Computed values

Crystal & Space group & Case & Functional & Remark & Result \\
\hline
amorphous indium gallium zinc oxide with an atomic ratio of In:Ga:Zn = 3:1:1 & - & Ga atom (bonded to 4 O; 2.37 Å from the defect) at interstitial H (charge -1; as a hydroxyl; nearest metals Ga at 2.4 Å, Zn at 2.7 Å, Ga at 2.8 Å, Zn at 2.8 Å and Zn at 3.0 Å) & LAK on r²SCAN geometries & such values missed their lab check; a learned potential made the glass; it may ionize in a larger cell; metals trap two of the electrons, and in HSE06 such forms are almost never as stable as charge +1; includes a lasting rearrangement of the glass & ⁷¹Ga quadrupole coupling C_Q (eQV_zz/h) 18.1 MHz \\
Lu/Nb co-substituted Pca2₁ ZrO$_{2}$ (Lu on 3.12% of cation sites, Nb on 3.12% of cation sites) & - & mechanically free, single SQS configuration Zr$_{30}$LuNbO$_{64}$, uniform polarization flip, spacer layers turn polar and polar layers turn into spacers & PBEsol & not checked against measurements & energy difference between the reversed and initial states at fixed dopant positions 0.0 meV per formula unit; P$_{s}$ = ΔP/2 along the c axis 54.3 μC cm⁻² \\
bare monoclinic HfO2(-111) & - & ordered monolayer of the thiol C12H10S (R-SH → RS* + H*, R = biphenyl-4-yl, H* on a surface anion), 4.58 molecules per nm², 2 per cell & BEEF-vdW on rev-vdW-DF2 geometries & not checked against measurements; protons moved, so the layer isn't quite the equation's product & reaction energy per molecule relative to the uncoated surface and gas-phase molecules (negative = favorable) -1.00 eV \\
B32 LiAl(110) with a flat, clean surface & - & smallest surface unit cell & PBEsol + Boltzmann transport & the same calculation in r2SCAN missed its lab check on pure metals & diffusivity of surface scattering, 1 - p (0 if perfectly specular) 0.652; one surface's contribution to (ρ − ρ$_{0}$)d in a thick film, averaged over all current directions 37.79 μΩ cm nm; surface-scattering contribution to the resistivity–thickness product per surface, thick-film limit, current along [1-10] 23.70 μΩ cm nm; surface-scattering contribution to the resistivity–thickness product per surface, thick-film limit, current along [001] 51.14 μΩ cm nm; diffuse scattering fraction 1 - p before relaxation (0 for specular scattering) 0.649; thickness-normalised excess resistivity Δρ·d for one surface of a thick film, 100% diffuse scattering 57.97 μΩ cm nm \\
free-standing (10-11) film of 2 cation layers cut from hexagonal (P-3m1) La2O3 & - & hkl relative to a 3.9 Å × 3.9 Å × 6.1 Å cell, unpassivated & r²SCAN+rVV10 & this method missed its lab check; the film left that phase as it relaxed, and what it became depends on the search & percentage change from bulk in the separation of cation layers 1 and 2 (labelled from the surface inwards, mean of upper and lower faces) -80.0 % \\
the aqueous cleavage of the Ga-P bond of Ga(OH)2(H2O)-PH2 (a cluster model of GaP) by acid hydrolysis with H3O⁺ & - & 3 further explicit waters, etchant at 1 mol/L, hydrolysis & ωB97M-V/C-PCM//B3LYP-D4 & this method missed its lab check; in ωB97M-V/SMD it lies below a neighboring minimum, so is no barrier from that side; includes the metal's uptake of water; the metal may hold too few waters & G$_{rel}$(TS2) at 25 °C (Ga–P bond rupture, isolated reactants = 0) -10.6 kJ mol⁻¹ \\
bond scission of adsorbed CH$_{3}$CH$_{2}$NHCH$_{3}$ that gives CH$_{3}$CHNHCH$_{3}$* and H* on rhodium (111) & - & - & harmonic transition-state theory on RPBE//rev-vdW-DF2 & - & log10 of the rate constant of the forward reaction in s⁻¹ at 200 °C 5.9; log10 of the rate constant of the forward reaction in s⁻¹ at 300 °C 7.1; log10 of the rate constant of the forward reaction in s⁻¹ at 400 °C 8.0; common logarithm of the rate constant of the back reaction in s⁻¹ per site, at 300 °C and unit coverages 6.1; base-10 logarithm of the reactive sticking coefficient at 300 °C -8.5 \\
amorphous InGaZnO4 of low density (5.53 g/cm³) & - & In atom (neighbours O at 2.13, 2.14, 2.18, 2.23, 2.24 and 2.26 Å; nearest metal Ga at 3.04 Å; 4.94 Å from the defect) at an O vacancy (charge +1; the missing O was bonded to 2 In and 1 Ga; nearest metals Ga at 1.8 Å, In at 2.4 Å, In at 3.0 Å, Zn at 3.1 Å and In at 3.4 Å) & HSE06 on r²SCAN geometries & not checked against measurements; a learned potential made the glass; it may ionize in a larger cell; this method's Ga and In couplings were 30 to 70% too small in two measured radicals; the isotropic part lacks core polarization; this form is never the stable one in HSE06 & A$_{iso}$(¹¹⁵In) 133 MHz; smallest-magnitude principal value of the ¹¹⁵In hyperfine tensor 130 MHz; principal ¹¹⁵In hyperfine coupling constant of intermediate magnitude 130 MHz; principal value of A(¹¹⁵In) with the largest magnitude 140 MHz \\
diamond cubic Si & Fd-3m & Sn on Si's site next to Zn on Si's site, charge -1, spin 1/2, about C3v symmetry, nucleus: Sn with 3 Si at 2.53 to 2.54 Å and 1 Zn at 2.66 Å, part of the defect and with the most spin & HSE06 & the isotropic part lacks core polarization & A(¹¹⁹Sn) principal value (smallest in magnitude) -1158 MHz; A(¹¹⁹Sn) principal value (middle in magnitude) -1158 MHz; tin-119 hyperfine tensor eigenvalue with the largest absolute value -2129 MHz \\
the gas-phase dissociative electron attachment e⁻ + IrCp(chd) → IrCp⁻ + chd & - & chd: 1,3-cyclohexadiene & B2GP-PLYP-D3(BJ)//ωB97X-D3(BJ) & not checked against measurements & thermodynamic threshold (T = 0 K) 4.07 eV \\
Al,Si-codoped polar orthorhombic (Pca2_1) Hf$_{0.5}$Zr$_{0.5}$O$_{2}$ with Al on 12.5% and Si on 6.25% of the cation sites and compensating vacancies on 3.12% of the O sites & - & zero stress, single Hf$_{13}$Zr$_{13}$Al$_{4}$Si$_{2}$O$_{62}$ SQS, single domain, axis 1 ∥ long axis, axis 3 ∥ P (fluorite reference) & LDA & not checked against measurements; uncertain, as one strain is very soft & piezoelectric charge constant d31 -0.3 pm/V; piezoelectric charge constant d32 -2.8 pm/V; piezoelectric charge constant d15 4.4 pm/V; piezoelectric charge constant d24 22.8 pm/V \\
atomic Cu adsorbed on Al-terminated θ-CuAl2(001) precovered with 4.1 CH3 per nm² & - & simulation cell of 1.46 nm² in the surface plane & rev-vdW-DF2 & this method missed its lab check on clean surfaces; the surface itself rearranges; an adsorbed atom has sunk below the surface & E$_{form}$ relative to bulk Cu -0.09 eV; ΔE$_{ads}$ relative to the clean surface (positive = weaker adsorption) -0.49 eV \\
quartz (O$_{2}$Si) & No. 154 & point defect $\mathrm{Si_{i}}$, charge +3, spin 1/2, about C1 symmetry, nucleus: Si with 3 O at 1.58 to 1.78 Å and 1 Si at 2.61 Å, part of the defect and with the most spin & DD-PBE0 on HSE06 geometries & this charge is never the stable one; the isotropic part lacks core polarization & isotropic part of the ²⁹Si hyperfine tensor -1943 MHz; axial component b of the ²⁹Si hyperfine tensor (A∥ = a + 2b) -57.6 MHz \\
antiparallel two-layer stack with the lower InSe layer on AbbA sites and the upper CdBr$_{2}$ layer on CbA sites & - & stacking written from the bottom layer up, anion sites capitalized, lattice mismatch fully accommodated by strain & HSE06-D3(BJ) on r²SCAN+rVV10 geometries & not checked against measurements; sensitive to the layer spacing, which this method didn't relax & ΔE$_{stack}$ w.r.t. AbbA BaC -3.85 meV per unit cell \\
the gas-phase dissociative electron attachment e⁻ + IrH(PF3) → IrH⁻ + PF3 & - & - & B2GP-PLYP-D3(BJ)//ωB97X-D3(BJ) & not checked against measurements; includes a large, rough spin-orbit shift; spin-contaminated & thermodynamic threshold (T = 0 K) 1.37 eV \\
Mo(110) (clean surface) & - & reaction NH3 → NH2* + H*, lateral cell area: 1.12 nm² & optB88-vdW//r²SCAN+rVV10 & not checked against measurements & reaction energy with the products still adsorbed and the surface annealed, referenced to the separated reactants -1.96 eV \\
RuO$_{4}$/H$_{2}$ thermal ALD process for Ru on Ru(0001) & - & doses: 10 Pa for 2 s then 100 Pa for 10 s, with 5 s purges & a mean-field microkinetic model on optB88-vdW//rev-vdW-DF2 (worse than guessing on published processes) & this model missed its lab check; self-limited growth & net per-cycle Ru growth at 200 °C 1.8 atoms/nm²; net per-cycle Ru growth at 300 °C 2.5 atoms/nm²; net per-cycle Ru growth at 400 °C 2.7 atoms/nm² \\
gas-phase dissociation SbMe2⁺ → SbMe⁺ + CH3 & - & - & ωB97M-V//ωB97X-D3(BJ) & not checked against measurements & dissociation energy (T = 0 K) 2.70 eV \\
intermediate of the gas-phase ligand exchange Cu(hfac)(vtms) + AlH3 → CuH(vtms) + AlH2(hfac) & - & singlet, with both the old and the new bonds; hfac: hexafluoroacetylacetonate, vtms: vinyltrimethylsilane, SiC5H12 & PW6B95-D3(BJ)//ωB97X-D3(BJ) & not checked against measurements & H(298 K) − ΣH(free reactants, 298 K) -146.9 kJ mol⁻¹ \\
acid hydrolysis of the Si-O bond in the silicon oxynitride cluster model Si(NH$_{2}$)$_{2}$(OH)-OSiH$_{3}$ by aqueous H$_{3}$O⁺ & - & 3 extra explicit H2O, [etchant] = 1 M, associative pathway & ωB97M-V/C-PCM//B3LYP-D4 & this method missed its lab check & relative Gibbs energy of TS4 (Si-O bond forming, 25 °C, separated reactants = 0) -33.1 kJ mol⁻¹; G(INT4, adduct) − G(separated reactants) at 25 °C -43.8 kJ mol⁻¹; ΔG‡ of TS5 measured from the separated reactants (3 H transfers, 25 °C) -6.7 kJ mol⁻¹; ΔG(INT5, adduct) at 25 °C relative to separated reactants -25.3 kJ mol⁻¹; free energy of the sixth transition state (Si-O bond breaking) relative to the isolated reactants at 25 °C -18.4 kJ mol⁻¹; relative free energy of the product complex (PC) at 25 °C, with the sum of the isolated reactants set to zero -60.3 kJ mol⁻¹ \\
oxygen interstitial (O_i) in a-In-Ga-Zn-O with In:Ga:Zn = 5:1:6 & - & at a site where it rests at charge 0 as a peroxide ion, with O bonded to Ga at 1.88 Å, In at 2.37 Å, and O bonded to Zn at 2.01 Å, Zn at 2.12 Å, In at 2.36 Å & r2SCAN & a learned potential made the glass; not checked against measurements, and a related check on crystals missed; the RPA puts such levels lower in energy; one site in one model; includes a lasting rearrangement of the glass & (0/2-) CTL below the CBM 0.76 eV \\
gaseous V(OMe)4 & - & name: tetramethoxovanadium & ωB97M-V//ωB97X-D3(BJ) & - & vanadium 3d content of the orbital vacated by vertical electron removal 78 %; oxygen 2p content of the orbital vacated by vertical electron removal 12 %; vacated-MO fraction outside the free atoms' occupied AO shells (vertical ionization) 5 %; rms radius of the hole orbital for vertical ionization 1.1 Å \\
monoclinic (P21/c) Hf0.5Zr0.5O2 with Ba on 9.38% of the cation sites and compensating vacancies on 4.69% of the O sites & - & stress-free, one quasi-random Zr15Hf14Ba3O61 cell & r2SCAN & not checked against measurements & short lattice constant of the pseudocubic cell 5.178 Å; intermediate pseudo-cubic cell parameter 5.272 Å; longest pseudocubic lattice parameter 5.343 Å \\
Ti_Ta substitutional defect in amorphous Ta$_{4}$N & - & mean across local environments, one per site & r2SCAN & a learned potential made the glass & net atomic charge of Ti from Bader analysis 1.12 e; volume assigned to titanium by Bader partitioning of the charge density 10.9 Å³; atomic magnetic moment of Ti 0.0 Bohr magnetons; nearest-neighbour distance from Ti 2.06 Å \\
amorphous Ga-Zn oxide (Ga:Zn = 5:1) & - & O atom (bonded to 2 Ga and 1 Zn; 3.13 Å from the defect) at interstitial H (charge -1; as a hydroxyl; nearest metals Ga at 2.5 Å, Ga at 2.6 Å, Ga at 2.6 Å, Ga at 2.7 Å and Ga at 2.8 Å) & HSE06 on r²SCAN geometries & such values missed their lab check; a learned potential made the glass; metals trap two of the electrons, and in HSE06 such forms are almost never as stable as charge +1 & ¹⁷O quadrupolar coupling constant C_Q 5.44 MHz \\
gaseous HfCl2(NH3) & - & name: amminedichlorohafnium & ωB97M-V//ωB97X-D3(BJ) & spin-contaminated & E$_{el}$(S = 1) − E$_{el}$(S = 0) 0.35 eV \\
dissociation of Ir(acac)(CO)$_{2}$* into Ir(CO)$_{2}$* and acac* on the Ir(111) surface & - & acac: acetylacetonate & r²SCAN+rVV10//rev-vdW-DF2 & this method puts whole depositions too far uphill & Δ$_{r}$E for separately adsorbed species 0.35 eV \\
the gas-phase ion-pair formation e⁻ + AuMe → Au⁻ + CH3⁺ + e⁻ & - & - & r²SCAN-D4//ωB97X-D3(BJ) & not checked against measurements & thermodynamic threshold (T = 0 K) 10.59 eV \\
parallel-aligned bilayer H-MoTe$_{2}$ during the sliding transition from AbA-BcB to AbA-CaC & - & under a normal load of 2 GPa, stacking sequence read from the bottom, uppercase = anion & LDA & not checked against measurements & second-order 2D elastic constant C$_{11}$ of a single sheet 96.5 N/m; second-order 2D elastic constant C$_{12}$ of a single sheet 20.2 N/m \\
gaseous thiophene & - & C atom (bonded to H, C and S; one of 2 alike), one molecule in free space & RPBE ΔSCF on r²SCAN+rVV10 geometries & - & C 1s ionization potential (IP, relative to vacuum, aligned to one experimental line) 290.63 eV; ΔBE(C 1s) vs. gas-phase CH$_{4}$ (reference C bonded to 4 H) -0.21 eV \\
gaseous SnOCl & - & name: chlorooxotin & ωB97M-V without VV10//ωB97X-D3(BJ) & not checked against measurements & average static electronic dipole polarizability 8.74 Å³ \\
V_O with added Cl near the a-SiO$_{2}$/a-InGaZnO$_{4}$ interface (model 2) & - & in the amorphous InGaZnO$_{4}$, 2.3 Å away from interface 1 & HSE06 & one site in one model; the defect moves or rebonds away from this site; an unsure charge correction; a lower structure may be missing; not checked against measurements & chlorine binding energy (positive when bound, relative to the free atom) for E$_{F}$ at the top of the valence band of amorphous InGaZnO$_{4}$ -1.09 eV; binding energy E$_{b}$ referenced to an isolated Cl atom, positive for a bound state, for the Fermi level at the middle of the amorphous InGaZnO$_{4}$ band gap 0.22 eV; chlorine binding energy (positive when bound, relative to the free atom) for E$_{F}$ at the bottom of the conduction band of amorphous InGaZnO$_{4}$ 1.54 eV \\